DFT results

α-In2Se3-type monolayer AlInSe3 (Se-Al-Se-In-Se, bottom to top), the polar form is the one with its fourfold metal below, uniform polarization reversal at fixed lattice; r2SCAN+rVV10 (remark: not checked against measurements); switching barrier, polar → reversed form 255.85 meV per 5-atom cell; ΔEsw back from the reversed form 61.92 meV per 5-atom cell